(001)-oriented Sc₄Ni₃Zn surface (space group P4/mmm), terminated by NiZn over 2 Sc | r²SCAN | work function: 4.16 eV
(010)-oriented LuNiSn₄ surface (space group Cmmm), terminated by 2 Sn over Ni | r²SCAN | work function: 4.35 eV
Mg4NiPt3 (space group I4/mmm), (101) surface, ending in half a plane of Ni over Mg | r²SCAN | work function: 4.03 eV
(100)-oriented Heusler Ni₂CuSn surface, terminated by CuSn over 2 Ni | r²SCAN | work function: 4.40 eV
(101̄1)-oriented NiAuBi₂ surface (space group P3̄m1), terminated by half a plane of Ni over Bi | r²SCAN | work function: 4.36 eV
(100)-oriented YRhGe surface (space group Pnma), terminated by Rh over Ge | r²SCAN | work function: 4.86 eV
Ca3PtZn3 (space group C2/m), (20-1) surface, ending in Ca over Ca, Ca and Zn | r²SCAN | work function: 2.58 eV
L12 MnZn3 (space group Pm-3m), (110) surface, ending in MnZn over 2 Zn | r²SCAN | work function: 3.97 eV
(101̄1)-oriented Ca₃Au₄ surface (space group R3̄), terminated by Au over Ca | r²SCAN | work function: 3.01 eV
(111)-oriented B2 TiRu surface (space group Pm3̄m), terminated by half a plane of Ru over Ti | r²SCAN | work function: 3.83 eV
Y5Zn4Al (space group P4/mmm), (001) surface, ending in Y over Zn, Y, Zn, Y, Zn, Y and Al | r²SCAN | work function: 3.09 eV
(001)-oriented EuAuIn₄ surface (space group Cmcm), terminated by half a plane of In over In and EuAuIn | r²SCAN | work function: 4.04 eV
(101̄0)-oriented BaNi₉P₅ surface (space group P6₃/mmc), terminated by half a plane of P over 2 Ni | r²SCAN | work function: 3.36 eV
(001)-oriented Mg₂Cu surface (space group Fddd), terminated by Mg over 2 Cu | r²SCAN | work function: 3.78 eV
Ti3SiN4 (space group Pm-3m), (111) surface, ending in 3 N (out of 4 N) over Ti3Si | r²SCAN | work function: 4.72 eV
(110)-oriented full-Heusler Ni₂MnGe surface, terminated by Ni₂MnGe over Ni₂MnGe | r²SCAN | work function: 4.55 eV
(001)-oriented MgRhCuAu surface (space group Pmmm), terminated by MgRh over CuAu | r²SCAN | work function: 4.46 eV
(010)-oriented Ag₃AuF₁₂ surface (space group P1̄), terminated by half a plane of F over Ag₂F₂ | r²SCAN (remark: The work function lies outside the usual range, so it may be wrong) | work function: 7.53 eV
BaMgIn11 (space group C2/m), (021) surface, ending in half a plane of In over In and MgIn3 | r²SCAN | work function: 3.95 eV
(011̄2)-oriented Sr₅Al₉ surface (space group R3̄m), terminated by Al over Sr | r²SCAN | work function: 2.64 eV
(110)-oriented spinel CuCo₂S₄ surface, terminated by CuCoS₂ over S | r²SCAN | work function: 5.62 eV
(101̄0)-oriented HoHg₃ surface (space group P6₃/mmc), terminated by 2 Hg over HoHg | r²SCAN | work function: 4.10 eV
(101)-oriented Hg₄CdTeSe₄ surface (space group I4̄m2), terminated by Hg over Se and Cd | r2SCAN+rVV10 | work function: 4.46 eV
MgIrPdSn (space group F-43m), (111) surface, ending in half a plane of Pd over Sn | r²SCAN | work function: 4.43 eV
Ni3Bi2S2 (space group C2/m), (111) surface, ending in S over Ni | r²SCAN | work function: 4.48 eV
(101̄1)-oriented SrLaZn₂Si₂ surface (space group P3̄m1), terminated by half a plane of La over Zn | r²SCAN | work function: 2.96 eV
V3Sn (space group Pm-3n), (110) surface, ending in half a plane of Sn over 2 V | r²SCAN | work function: 4.55 eV
(012)-oriented Fe₃N₂ surface (space group Pbcm), terminated by N (out of Fe₂N₂) over N (out of FeN), Fe, Fe, Fe (out of FeN) and Fe₂N₂ | r²SCAN | work function: 4.38 eV
(111)-oriented NpAl₂ surface (space group Fd3̄m), terminated by Np over Al | r²SCAN | work function: 3.07 eV
GaCrTaO6 (space group P42nm), (100) surface, ending in 3 O over GaCrTa | r²SCAN | work function: 6.63 eV
(0001)-oriented α-rhombohedral B surface, terminated by B over B and B | r²SCAN | work function: 6.00 eV; vs lab value: B (amorphous): work function 4.45 eV
DyCoC (space group P42/mmc), (101) surface, ending in half a plane of Co over Dy | r²SCAN | work function: 2.99 eV